Ga3SrBa(170) (Cmcm), terminated by Ga (out of BaGa), with Ba (out of BaGa), Ga, Ga, Ga (out of BaGa), Sr, Ba (out of BaGa) and Ga beneath and, on the other side, terminated by Ga (out of BaGa), with Sr, Ba (out of BaGa), Ga, Ga, Ga (out of BaGa), Sr, Sr, Ba (out of BaGa) and Ga beneath / r2SCAN meta-GGA / mean surface energy: 0.71 J/m² / mean tensile surface stress averaged over directions: 0.2 N/m
3R-CuLaO2, copper interstitial / r²SCAN with HSE06 band edges (remark: further charges may be stable) / transition level above valence band (+1/0): 2.70 eV / transition level below conduction band (+1/0): 1.17 eV / transition level above valence band (0/-1): 2.81 eV / transition level below conduction band (0/-1): 1.05 eV
Pd3Nb2Se8 (Pbam), selenium vacancy, Wyckoff site 4h, x = 0.07, y = 0.38, z = 0.5 / r²SCAN with HSE06 band edges / zero phonon line (electron capture at charge +1): 0.69 eV / relaxation energy (electron capture at charge +1): 0.08 eV / emission peak if radiative (electron capture at charge +1): 0.61 eV / emission width at 300 K (electron capture at charge +1): 0.15 eV
hexagonal WC (P-6m2), dilute O solute on C's site / r2SCAN meta-GGA (remark: with a chemical potential of -0.35 eV for the replaced atom) / heat of solution from its element: -2.51 eV